Relaxed structures from a DFT study of Cl on C's site next to interstitial F in SiC (P63mc)

They can include metastable forms and reference structures, such as a clean host or a free molecule. Learned potentials proposed many of the starting structures, and made any amorphous part.

A periodic cell (C79ClFSi80, charge +1, net moment 1 μB), relaxed in HSE06:
161
Lattice="-6.1558 10.6622 0 7.6948 -2.6655 -10.0772 -12.3116 -5.3311 0" pbc="T T T"
Si -0.006 -5.33 -10.076
Si 1.549 -2.644 -10.068
Si -3.081 -0.016 -10.072
Si 1.599 2.649 -10.054
Si 0.011 5.348 -10.069
Si 3.066 5.326 -10.076
Si 4.628 -2.595 -10.05
Si -4.987 2.435 -9.897
Si -1.253 2.5 -9.947
Si -3.064 5.909 -9.87
C -6.156 -5.322 -8.2
C -3.078 -5.334 -8.2
C -7.701 -2.67 -8.193
C -4.618 -2.66 -8.2
C -1.538 -2.665 -8.2
C 1.524 -2.654 -8.177
C 4.629 -2.638 -8.161
C -9.242 -0.004 -8.185
C -6.179 -0.011 -8.191
C -3.076 0.001 -8.198
C 0.002 0.001 -8.188
C 3.078 0 -8.183
C -10.78 2.662 -8.196
C -7.714 2.652 -8.19
C 1.55 2.659 -8.169
C -6.152 5.331 -8.2
C -0.002 5.334 -8.183
C -4.68 2.625 -8.107
C -1.525 2.651 -8.148
C -3.081 5.329 -8.126
Si -4.625 -6.222 -7.58
Si -6.16 -3.552 -7.578
Si -3.076 -3.552 -7.58
Si -0.003 -3.549 -7.558
Si -7.71 -0.902 -7.552
Si -4.624 -0.881 -7.58
Si -1.536 -0.893 -7.56
Si -9.254 1.773 -7.554
Si -7.691 4.434 -7.581
Si 1.539 -0.887 -7.547
Si 4.623 -0.873 -7.546
Si -6.216 1.742 -7.495
Si -3.089 1.756 -7.538
Si 0.031 1.759 -7.515
Si 3.085 1.77 -7.545
Si -4.634 4.442 -7.541
Si 1.538 4.441 -7.548
Si -1.529 4.451 -7.541
Si -3.079 7.144 -7.542
Si -0.003 7.119 -7.549
C -7.693 -6.209 -5.651
C -9.235 -3.555 -5.655
C -3.079 -3.552 -5.692
C -6.164 -3.55 -5.691
C -10.774 -0.889 -5.657
C -7.699 -0.892 -5.658
C -4.618 -0.85 -5.706
C -1.539 -0.884 -5.67
C 1.539 -0.885 -5.655
C -12.315 1.778 -5.656
C -9.241 1.777 -5.659
C -3.077 1.785 -5.661
C -10.778 4.436 -5.691
C -7.668 4.426 -5.704
C -4.614 4.443 -5.661
C -1.535 4.445 -5.658
C -6.154 7.105 -5.669
C -6.173 1.769 -5.632
C 0.004 1.775 -5.642
C -3.077 7.123 -5.648
Si -6.152 -5.324 -5.068
Si -1.535 -2.664 -5.052
Si -4.63 -2.621 -5.136
Si -9.208 5.302 -5.135
Si -9.235 -5.328 -5.031
Si -10.769 -2.663 -5.029
Si -7.699 -2.669 -5.042
Si -12.31 0.002 -5.034
Si -9.237 -0.001 -5.035
Si -6.161 -0.003 -5.034
Si -3.076 0.008 -5.044
Si -0.001 -0.004 -5.03
Si -13.85 2.672 -5.034
Si -10.779 2.666 -5.043
Si -7.702 2.665 -5.035
Si -4.621 2.668 -5.036
Si -1.538 2.671 -5.032
Si -6.151 5.331 -5.045
Si -3.076 5.339 -5.041
Si -4.619 7.999 -5.035
C -4.666 -2.573 -3.291
C -9.187 5.252 -3.284
C -6.156 0.011 -3.151
C -3.074 0.016 -3.161
C -4.615 2.672 -3.155
C -6.146 5.329 -3.157
C -3.074 5.336 -3.154
C -7.679 8.006 -3.172
C -9.227 -5.331 -3.143
C -10.774 -2.663 -3.145
C -7.704 -2.669 -3.148
C -12.31 0.002 -3.148
C -9.232 0.001 -3.148
C 0.001 0.003 -3.146
C -13.845 2.676 -3.145
C -10.778 2.662 -3.143
C -7.689 2.663 -3.149
C -1.538 2.673 -3.15
C -12.273 5.355 -3.141
C -4.616 7.998 -3.148
Si -10.667 6.292 -2.864
Si -6.171 -1.764 -2.556
Si -9.228 3.54 -2.558
Si -10.776 -4.44 -2.521
Si -7.69 -4.442 -2.522
Si -12.312 -1.773 -2.52
Si -9.239 -1.776 -2.52
Si -3.082 -1.764 -2.54
Si -13.849 0.888 -2.525
Si -10.773 0.884 -2.521
Si -7.692 0.89 -2.522
Si -4.611 0.899 -2.524
Si -1.54 0.898 -2.52
Si -15.394 3.552 -2.522
Si -12.309 3.559 -2.522
Si -6.149 3.558 -2.523
Si -3.077 3.559 -2.523
Si -7.692 6.211 -2.544
Si -4.613 6.22 -2.525
Si -6.155 8.887 -2.527
F -9.508 6.973 -1.755
C -6.188 -1.765 -0.658
C -10.798 -4.439 -0.629
C -12.305 -1.767 -0.629
C -9.232 -1.781 -0.627
C -3.017 -1.673 -0.621
C -13.858 0.859 -0.631
C -10.769 0.889 -0.628
C -7.695 0.889 -0.629
C -4.617 0.913 -0.633
C -1.529 0.923 -0.627
C -15.404 3.543 -0.626
C -12.356 3.49 -0.615
C -9.227 3.538 -0.641
C -6.148 3.552 -0.622
C -3.079 3.554 -0.628
C -13.907 6.202 -0.614
C -7.624 6.197 -0.602
C -4.6 6.219 -0.627
C -6.154 8.886 -0.628
Cl -10.968 6.093 -0.395
Si -10.777 -2.663 -0.007
Si -13.843 -2.648 -0.008
Si -12.308 -0.001 -0.007
Si -9.229 -0.003 -0.005
Si -0.019 0.003 -0.006
Si -13.902 2.602 0
Si -7.668 2.639 0
Si -4.611 2.669 0.001
Si -15.461 5.315 0.001
Si -3.078 5.317 -0.003

A periodic cell (C79ClFSi80), relaxed in HSE06:
161
Lattice="-6.1558 10.6622 0 7.6948 -2.6655 -10.0772 -12.3116 -5.3311 0" pbc="T T T"
Si -3.071 -5.319 -10.064
Si 0.002 -5.33 -10.072
Si -4.603 -2.663 -10.074
Si -6.153 -0.003 -10.066
Si -3.074 -0.002 -10.074
Si -7.698 2.672 -10.064
Si 1.544 2.662 -10.076
Si 3.075 5.331 -10.073
Si 1.529 7.993 -10.073
C -6.104 -5.242 -8.323
C 4.567 -2.746 -8.314
C -3.062 -5.322 -8.188
C -7.705 -2.662 -8.192
C -4.602 -2.657 -8.192
C -1.53 -2.661 -8.2
C 1.533 -2.666 -8.186
C -9.234 -0.005 -8.187
C -6.156 -0.006 -8.184
C -3.073 0 -8.189
C 0.012 -0.002 -8.19
C 3.114 -0.026 -8.183
C -10.761 2.65 -8.203
C -7.692 2.666 -8.181
C -4.617 2.658 -8.195
C -1.536 2.659 -8.191
C 1.548 2.651 -8.185
C -6.15 5.331 -8.187
C -3.079 5.314 -8.196
C 0.004 5.317 -8.191
Si 4.73 -0.944 -7.883
Si -4.609 -6.213 -7.563
Si -0.003 -3.557 -7.56
Si -6.152 -3.532 -7.587
Si -3.062 -3.549 -7.556
Si -7.698 -0.89 -7.556
Si -1.539 -0.89 -7.563
Si 1.543 -0.894 -7.561
Si -9.232 1.775 -7.561
Si -6.155 1.773 -7.558
Si -3.078 1.774 -7.563
Si -0.001 1.774 -7.563
Si 3.086 1.766 -7.559
Si -4.617 4.431 -7.567
Si -1.536 4.433 -7.566
Si 1.541 4.436 -7.563
Si -3.092 7.087 -7.599
Si -0.01 7.101 -7.574
Si -4.61 -0.889 -7.547
Si -7.688 4.447 -7.544
F -12.559 3.723 -6.793
C -9.271 -3.529 -5.651
C -6.177 -3.519 -5.708
C -3.033 -3.535 -5.68
C -10.769 -0.886 -5.665
C -7.703 -0.901 -5.665
C -4.619 -0.896 -5.661
C -1.567 -0.887 -5.669
C 1.458 -0.887 -5.654
C -9.226 1.767 -5.664
C -6.16 1.765 -5.667
C -3.084 1.773 -5.668
C -0.013 1.781 -5.664
C -10.642 4.421 -5.666
C -7.658 4.446 -5.656
C -4.614 4.428 -5.671
C -1.54 4.431 -5.666
C -6.145 7.106 -5.665
C -3.095 7.087 -5.679
C -12.302 1.708 -5.638
Cl -7.9 -6.122 -5.428
Si -4.627 2.652 -5.05
Si -7.69 -2.671 -5.034
Si -4.596 -2.707 -5.012
Si -1.53 -2.662 -5.045
Si -9.225 0 -5.038
Si -6.156 -0.016 -5.047
Si -3.103 -0.004 -5.047
Si -0.078 0.008 -5.035
Si -10.748 2.666 -5.033
Si -7.69 2.67 -5.043
Si -1.557 2.66 -5.044
Si 1.505 2.699 -5.035
Si -6.142 5.325 -5.04
Si -3.091 5.29 -5.045
Si 0.007 5.283 -5.021
Si -9.192 5.368 -4.994
Si -4.634 7.99 -5.027
Si 2.696 0.192 -4.857
Si -1.545 7.674 -4.908
Si -5.545 -5 -4.784
C -9.237 -0.003 -3.151
C -6.169 -0.003 -3.16
C -3.083 0.004 -3.16
C -7.693 2.66 -3.152
C -4.624 2.66 -3.164
C -1.541 2.671 -3.155
C -6.138 5.331 -3.151
C -3.078 5.326 -3.155
C -7.688 7.994 -3.157
C -9.306 -5.301 -3.065
C -10.78 -2.661 -3.15
C -7.695 -2.671 -3.149
C -4.616 -2.621 -3.126
C -12.311 -0.005 -3.141
C -0.019 0.005 -3.146
C -13.864 2.636 -3.107
C -10.77 2.668 -3.145
C -12.344 5.313 -3.079
C -9.176 5.32 -3.108
C -4.619 7.997 -3.147
Si -10.744 6.234 -2.577
Si -10.831 -4.413 -2.455
Si -7.704 -4.439 -2.498
Si -12.307 -1.771 -2.526
Si -9.233 -1.776 -2.518
Si -6.149 -1.771 -2.514
Si -3.077 -1.778 -2.534
Si -13.853 0.849 -2.483
Si -10.768 0.89 -2.517
Si -7.695 0.888 -2.528
Si -4.631 0.882 -2.543
Si -1.556 0.891 -2.531
Si -3.091 3.548 -2.538
Si -15.413 3.554 -2.493
Si -12.308 3.551 -2.504
Si -9.217 3.558 -2.51
Si -6.158 3.553 -2.527
Si -7.672 6.215 -2.504
Si -4.615 6.215 -2.518
Si -6.167 8.886 -2.517
C -12.284 -1.762 -0.656
C -4.628 0.883 -0.653
C -3.085 3.559 -0.652
C -9.223 8.854 -0.656
C -10.79 -4.431 -0.591
C -9.228 -1.777 -0.627
C -6.156 -1.78 -0.619
C -13.851 0.878 -0.606
C -10.767 0.891 -0.626
C -7.693 0.888 -0.631
C -1.546 0.891 -0.644
C -12.312 3.543 -0.616
C -9.23 3.549 -0.617
C -15.39 3.555 -0.612
C -6.153 3.551 -0.625
C -13.855 6.221 -0.612
C -10.761 6.216 -0.635
C -7.679 6.217 -0.614
C -4.615 6.221 -0.626
C -6.153 8.885 -0.628
Si -3.094 -0.041 -0.087
Si -1.512 2.699 -0.085
Si -9.228 0.001 -0.007
Si -6.16 -0.004 -0.009
Si -7.695 2.662 -0.004
Si -4.616 2.658 -0.031
Si -12.3 5.332 -0.012
Si -9.233 5.333 -0.008
Si -3.086 5.328 -0.001
Si -10.767 7.978 -0.017
Si -7.688 7.989 -0.002
